Zn$_{2}$Cd$_{2}$S$_{2}$SeTe (space group Fmm2, orthorhombic) was studied in DFT (PBEsol), where its onset of strong absorption (10 per μm) equals 2.496 eV, its reflectance at 589 nm equals 25.33 %, its refractive index at 589 nm equals 2.998, its extinction coefficient at 589 nm equals 0.274, its refractive index at 193 nm equals 1.898 and its extinction coefficient at 193 nm equals 2.031.
Within HSE06 hybrid DFT, LaBiIn$_{2}$O$_{6}$ (space group Pmn2$_{1}$, orthorhombic) ((010) biaxial strain, ε = +0.5%) is found to have an onset of strong absorption (10 per μm) of 4.517 eV, a reflectance at 589 nm of 15.94 %, a refractive index at 589 nm of 2.329, an extinction coefficient at 589 nm of 0.000, a refractive index at 193 nm of 2.539 and an extinction coefficient at 193 nm of 1.278.
Within r2SCAN meta-GGA, Al$_{5}$InSb$_{2}$As$_{4}$ (space group P3m1, trigonal) is found to have an onset of strong absorption (10 per μm) of 2.547 eV, a reflectance at 589 nm of 32.32 %, a refractive index at 589 nm of 3.629, an extinction coefficient at 589 nm of 0.146, a refractive index at 193 nm of 1.147 and an extinction coefficient at 193 nm of 2.566.
Within r2SCAN meta-GGA, InHgGaF6 (space group P312) is found to have an onset of strong absorption (10 per μm) of 1.977 eV, a reflectance at 589 nm of 22.18 %, a refractive index at 589 nm of 2.413, an extinction coefficient at 589 nm of 0.868, a refractive index at 193 nm of 1.283 and an extinction coefficient at 193 nm of 0.796.